Simulation summary

The (001) face of Pt (9.9 Å film) was studied in r2SCAN meta-GGA, where its N(E) within ~0.2 eV of EF equals 1.713 states/eV per atom.
A film, in (111) orientation, of Cd3Ca (about 13 Å thick, with La for the outermost Ca) was studied in WC (remark: doubtful), where its N(E) within ~0.2 eV of EF equals 0.695 states/eV per atom.
The (100) face of ordered Hf0.6Ti0.4N (C2/m, No. 12) (13.6 Å film) was studied in DFT (PBE), where its N(E) within ~0.2 eV of EF equals 0.479 states/eV per atom.
Within DFT (PBEsol), the (111) face of L12 Al3Sc (11.8 Å film) is found to have a N(E) within ~0.2 eV of EF of 0.481 states/eV per atom.
A (100) film of ReCoB (about 8 Å thick) was studied in r2SCAN meta-GGA, where its N(E) within ~0.2 eV of EF equals 0.794 states/eV per atom.
The (100) face of ordered Ta0.5Nb0.5N (Imm2, No. 44) (4.4 Å film) was studied in WC, where its N(E) within ~0.2 eV of EF equals 0.898 states/eV per atom.
Within PBE+SOC, the (11-20) surface of TaNbC2 (P-6m2) (7.4 Å film) is found to have a N(E) within ~0.2 eV of EF of 0.527 states/eV per atom.
The (001) face of Cu2Pt (I4/mmm, No. 139) (14.7 Å film) was studied in DFT-LDA, where its N(E) within ~0.2 eV of EF equals 0.405 states/eV per atom.